α-AlF3(11-20), reaction Al* + 3 F* + 3 HBr(g) → Al vacancy + AlBr3(g) + 3 HF(g) at a top Al atom (originally bonded to 5 F), 1.39 nm² cell | RPBE//r²SCAN+rVV10 (remark: r2SCAN+rVV10 missed its lab check on which materials etch) | overall reaction energy per atom removed 2.83 eV
SH/H-terminated Ge(100)-(2×1) (one of each per dimer, all SH on the same side of the dimer row), band of the antisymmetric N-C stretch of CH3 bonded to N (3 modes per cell) at the reacting site after the step S-H* + Hf(NMe2)4 → S-Hf(NMe2)3* + HNMe2, computational cell 1.3 nm² in area | GGA-PBEsol (remark: not checked against measurements; the product may have lower forms) | infrared intensity (per cell, field normal to the surface) 15 km/mol
a-In-Zn-O (cation ratio In:Zn = 1:3), Zn atom (bonded to 4 O; 2.34 Å from the defect) at an O vacancy holding two H (charge +2; as one H on metal and a hydroxyl; the missing O was bonded to 1 In and 3 Zn; nearest metals In at 1.9 Å, Zn at 2.2 Å, Zn at 2.2 Å, Zn at 2.3 Å and In at 3.3 Å) | r²SCAN (remark: not checked against measurements; a learned potential made the glass; without the cell's charged background, about 0.2 eV higher per unit of positive charge; with the core hole its sign may differ) | initial-state Zn 1s binding-energy shift (relative to its element's mean in the defect-free film) -0.06 eV | initial-state Zn 1s binding-energy shift (relative to the same atom without the defect) 0.14 eV
bare Ta(110), ordered monolayer of the sulfonic acid C4H10O3S (R-SO3H → RSO3* + ½ H2, R = butyl), 4.35 molecules per nm², 1 per cell | BEEF-vdW on rev-vdW-DF2 geometries (remark: this kind of calculation missed its lab check; such changes were mostly too negative; its size may be too small, as electrons can leak through the layer) | change in work function on coating -3.16 eV
m-HfO₂, Ca–F defect pair (Ca_Hf–Fᵢ), total magnetic moment 1 μB for q = -2 and 0 μB for q = -3, metastable configuration at q = -3 | r²SCAN (remark: one charge is never the lowest (negative U); such values missed their lab check) | effective phonon energy (charge -2, along the -2/-3 configuration coordinate) 31 meV | relaxation energy (charge -3, from the geometry of charge -2) 1.68 eV | Huang Rhys factor (charge -3, from the geometry of charge -2) 48 | effective phonon energy (charge -3, along the -2/-3 configuration coordinate) 31 meV | emission width at 0 K (electron capture at charge -2) 0.64 eV
gaseous Pt(OAc)2, name: bis(acetato)platinum | G0W0@ωB97X-D3(BJ)//ωB97X-D3(BJ) (remark: not checked against measurements) | binding energy of occupied level 1 (counted from the highest, with levels of like energy grouped) 9.0 eV | binding energy of occupied level 2 (counted from the highest, with levels of like energy grouped) 9.1 eV | binding energy of occupied level 3 (counted from the highest, with levels of like energy grouped) 9.3 eV | binding energy of occupied level 4 (counted from the highest, with levels of like energy grouped) 10.0 eV | binding energy of occupied level 5 (counted from the highest, with levels of like energy grouped) 11.3 eV | binding energy of occupied level 6 (counted from the highest, with levels of like energy grouped) 11.7 eV
CuAl2 in I4/mcm, Mn-O pair (Mn on Cu's site and interstitial O), θ phase structure, 96-site supercell, 5.69 Å apart, sharing no host neighbours, O beside 4 Al | r²SCAN | shortest O-Al distance 1.91 Å
single Cr atom on a free-standing 1H-MoS₂ sheet one layer thick, with one S vacancy on its upper face, stretched 4% biaxially | r²SCAN+rVV10 (remark: this method missed its lab check) | binding energy (at its deepest site, against the free atom, positive if bound) 3.21 eV | energy relative to bulk Cr (at its deepest site) 0.53 eV | energy relative to an adatom on the pristine sheet (at its deepest site) -1.35 eV
MgO in Fm-3m, N on O's site next to interstitial H, charge +1, spin 1/2, about Cs symmetry, nucleus: N with 1 H at 1.02 Å and 6 Mg at 2.17 to 2.30 Å, part of the defect and with the most spin | HSE06 | principal ¹⁴N hyperfine value (smallest in size) -16.9 MHz | principal ¹⁴N hyperfine value (middle in size) -17.5 MHz | principal ¹⁴N hyperfine value (largest in size) 89.9 MHz | core-polarization part of the isotropic ¹⁴N hyperfine coupling -35.0 MHz
wurtzite GaN in #186, As–F defect pair (As_N–Fᵢ), charge 0, spin 1/2, about Cs symmetry, nucleus: Ga with 3 N at 1.90 to 1.92 Å and 1 As at 2.31 Å, 2.31 Å from the atom with the most spin | PBEsol on HSE06 geometries (remark: this charge is never the stable one) | quadrupole coupling eQVzz/h of ⁶⁹Ga 35.7 MHz | net spin on the atom (in its Voronoi cell) 0.114 electrons
a-Ga-Zn-O (cation ratio Ga:Zn = 2:1), H atom (neighbours Ga at 1.55 Å (which has 3 O); nearest O at 2.54 and 2.67 Å) at interstitial H (charge -1; as H on metal; nearest metals Ga at 1.5 Å, Zn at 2.4 Å, Ga at 2.5 Å, Ga at 2.9 Å and Ga at 3.3 Å) | r²SCAN (remark: such values missed their lab check, which had only other elements; a learned potential made the glass; usually not the lowest form at this charge) | quadrupole coupling C_Q of ²H 0.079 MHz | field-gradient asymmetry η 0.04
HCOOH(ads) → COOH(ads) + H(ads) on Ru(101̄5) with 0.6 nm⁻² of preadsorbed para-cymene, 1.69 nm² cell, cymene: p-cymene | RPBE//rev-vdW-DF2 (remark: the search may have missed a lower arrangement of the layer; the clean surface was searched harder than the layer; the clean surface's value is doubtful; the clean surface's cell may differ in width) | energy of the transition state less that on the clean surface, both relative to the gas 0.22 eV
bare Au(111), ordered monolayer of the alcohol C8H18O (R-OH → RO* + ½ H2, R = octyl), 3.92 molecules per nm², 2 per cell | optB88-vdW on rev-vdW-DF2 geometries (remark: not checked against measurements; noisy by about 0.05 eV; without the herringbone reconstruction) | work function of the uncoated surface 5.51 eV
gas-phase dissociation Ge(OH)(iPr-amd) → Ge(OH) + iPr-amd, iPr-amd: N,N'-diisopropylacetamidinato | B2GP-PLYP-D3(BJ)//ωB97X-D3(BJ) (remark: not checked against measurements) | bond dissociation energy at 0 K 3.93 eV
monoclinic Ga₂O₃, Ca–vacancy defect pair (Ca_Ga–V_O), charge +3, spin 1, on the Ga site with 4 O at a mean 1.84 Å and the O site with 3 Ga at a mean 1.91 Å, about C1 symmetry, nucleus: Ca with 5 O at 2.09 to 2.50 Å, part of the defect, 2.37 Å from the atom with the most spin | HSE06 (remark: the isotropic part lacks core polarization) | principal ⁴³Ca hyperfine value (smallest in size) 2.72 MHz | principal ⁴³Ca hyperfine value (middle in size) 2.84 MHz | principal ⁴³Ca hyperfine value (largest in size) 2.97 MHz
InGaZnO4 in P2/m, Ga on Zn's site next to interstitial O, with its cations ordered, net spin 1 μB at charge 0 and 0 μB at charge -1 | r²SCAN (remark: one charge is never the lowest (negative U); such barriers missed their lab check, and real ones can be far lower) | classical capture barrier from the configuration-coordinate curves (electron capture at charge 0) 0.03 eV | Marcus capture barrier (electron capture at charge 0) 0.01 eV | Marcus capture barrier (hole capture at charge -1) 0.01 eV
Mo3Al in Pm-3n, free-standing 1.18 nm thick (100) film, 9 atomic layers, both faces Al/Mo-terminated, 300 K, current along the more conductive in-plane <100> axis | PBEsol + non-self-consistent spin-orbit coupling on rescaled r²SCAN geometries (remark: not checked against measurements) | ballistic conductance per width 12.2 G₀/nm | ballistic conductance per cross-sectional area 0.808 ×10¹⁵ S/m² | ratio to the bulk's ballistic conductance per area 1.46 | ratio to the bulk's conductivity (at the same constant relaxation time) 1.30
cubic CaF₂, interstitial Ag atom (Agᵢ) | r²SCAN | Bader charge of the Ag atom (defect charge +2) 1.17 e | Bader charge of the Ag atom (defect charge +1) 0.72 e
transition state for P penetration into the Pd(111) surface, P coverage 1.7 atoms/nm², between the most stable surface site and the most stable subsurface site up to 2.15 Å deep | rev-vdW-DF2 | vibrational frequency of P in the fixed host (lower of two modes across the path) 239 cm⁻¹ | vibrational frequency of P in the fixed host (higher of two modes across the path) 464 cm⁻¹
clean TiC(100) surface, ordered monolayer of the thiol C6H6S (R-SH → RS* + ½ H2, R = phenyl), molecular coverage 3.57 nm⁻², 1 per periodic cell | rev-vdW-DF2 (remark: not checked against measurements) | reaction energy per molecule (from the uncoated surface and the gas, negative if favourable) -1.14 eV | reaction energy per area (from the uncoated surface and the gas, negative if favourable) -4.1 eV/nm² | work function of the uncoated surface 4.68 eV
pre-reactive complex for gas-phase ligand exchange between SiH₃F and BH₃ to form SiH₄ and BH₂F, spin-zero state | ωB97X-D3(BJ) | B-F distance (bond that the reaction forms) 3.28 Å | B-F Mayer bond order (bond that the reaction forms) 0.00
gaseous OsMe, name: methylosmium | binary-encounter-Bethe (BEB) theory on G0W0 levels//ωB97X-D3(BJ) (remark: not checked against measurements) | electron-impact ionization rate coefficient (Maxwellian electrons, kT = 2 eV) 1.2e-15 m³/s | electron-impact ionization rate coefficient (Maxwellian electrons, kT = 3 eV) 6.1e-15 m³/s | electron-impact ionization rate coefficient (Maxwellian electrons, kT = 5 eV) 2.7e-14 m³/s | electron-impact ionization rate coefficient (Maxwellian electrons, kT = 10 eV) 1.1e-13 m³/s
Ta₃₆Ti₅₄N₁₀ (amorphous), melt-quenched, static structure | PBEsol + Kubo-Greenwood (remark: the same calculation in r2SCAN missed its lab check on glasses; a learned potential made the glass) | residual resistivity 146 μΩ cm
zinc-blende SiGe in F-43m, P on Si's site next to interstitial F, an ordered alloy, charge 0, Cs symmetry, local vibrational mode: the 5th highest of 7, in a phonon gap | r²SCAN | angle of the motion from a ⟨110⟩ direction (for the defect's F) 18 degrees